DFT results

formula; space group; case; functional; remark; result; expt.
intermetallic LaIrGa3; I4mm; in the LaNiGa3 lattice; r2SCAN meta-GGA; -; lowest optical phonon at the zone centre (negative if imaginary) 64.99 cm⁻¹; -
Al3N2As; I-4m2; -; r2SCAN meta-GGA; without LO-TO splitting; highest zone-center phonon frequency 639 cm⁻¹; -
Y2Cu3Zn; R-3m; -; DFT (PBEsol); -; volume 16.8 Å³ per atom; -
InGa2AsSb2; P3m1; (10-10) plane strained biaxially by -1.5%; MS0; -; "density of states within about 0.2 eV of the Fermi level 0.055 states/eV per atom; energy relative to the unstrained cell 1.773 meV/atom; mean in-plane stress, positive in tension -1.498 GPa"; -
intermetallic Ag5Cu4; I4/mmm; -; HSE06 hybrid DFT; -; formation energy 0.08 eV per atom; -
intermetallic Y4Hg3Zn; P4/mmm; at 8 gigapascals; MACE-MPA-0 (machine-learned potential); -; volume 22.8 Å³ per atom; -
intermetallic NbRu5Al4; P4/mmm; -; DFT (PBEsol); -; "lowest optical phonon at the zone centre (negative if imaginary) 75.91 cm⁻¹; resistivity from phonons at 300 K (in the basal plane) 10.36 μΩ cm; resistivity from phonons at 300 K (along c) 27.51 μΩ cm; electron-phonon coupling constant λ 0.380; electrons' mean free path at 300 K 9.687 nm"; -
intermetallic Sc2Cd; Cmcm; -; r2SCAN meta-GGA; -; lowest optical phonon at the zone centre (negative if imaginary) 35.19 cm⁻¹; -
intermetallic BaMg2Pt; R3m; -; DFT (PBEsol); -; volume 27.3 Å³ per atom; -
barium magnesium silver germanide (BaMgAgGe2); I-4m2; -; DFT (PBEsol); -; "density of states within about 0.2 eV of the Fermi level 0.264 states/eV per atom; shear modulus (Hill average) 39.11 GPa; Young's modulus (Hill average) 95.58 GPa; elastic constant C11 105.8 GPa; elastic constant C12 29.32 GPa; elastic constant C13 38.01 GPa"; -
LaNbO4; I41/a; -; SevenNet-l3i5+D3(BJ) (machine-learned potential); -; formation energy -3.13 eV per atom; -
cadmium tin sulfide (Cd3SnS4); P4/mmm; -; DFT (PBEsol); without LO-TO splitting; highest zone-center phonon frequency 256 cm⁻¹; -
Li2ClI; I-42d; (001) plane strained biaxially by -3%; vdW-DF3-opt1; -; "energy relative to the unstrained cell 2.995 meV/atom; mean in-plane stress, positive in tension -0.634 GPa"; -
zincblende cadmium telluride; -; uniaxial [110] strain of -1.6%; r2SCAN meta-GGA; -; theoretical smallest direct gap 1.114 eV; unstrained CdTe (cubic, F-43m): band gap = 1.44 eV (direct)
Al5N4As; Imm2; -; HISS; -; theoretical band gap 0.00 eV; -
Zr2SiGeO8; I-4m2; -; DFT (PBEsol); -; lowest optical phonon at the zone centre (negative if imaginary) 113.2 cm⁻¹; -
ZnIn2O4; Imma; -; DFT (PBEsol); -; formation energy -1.53 eV per atom; -
tin silver antimonide (SnAgSb); P4/nmm; -; DFT (PBEsol); -; lowest optical phonon at the zone centre (negative if imaginary) 29.16 cm⁻¹; -
sodium yttrium bismuth telluride (Na2YBiTe4); P2/m; -; DD-PBE0; -; theoretical band gap 1.91 eV; -
GePdNi2Si2; P4mm; in the PtPdNi2Si2 lattice; rMS-RPBEl; -; theoretical band gap 0.00 eV; -
Cs4Pt2S2TeSe; Cm; -; HSE06 hybrid DFT; -; "density 6.075 g/cm³; mean distance to the nearest neighbour 2.889 Å; lattice constant a 8.783 Å; lattice constant b 10.83 Å; lattice constant c 7.624 Å; β of the conventional cell 116.0 °"; -
intermetallic Ag4Al; C2/m; -; PET-MAD-S 1.6 (machine-learned potential); without LO-TO splitting; highest zone-center phonon frequency 187 cm⁻¹; -
cesium lithium fluoride (CsLi2F3); I4/mmm; -; mBEEF; -; formation energy -3.01 eV per atom; -
Ti3TaNb2W3Al3; Imm2; -; mBEEF; -; volume 16.0 Å³ per atom; -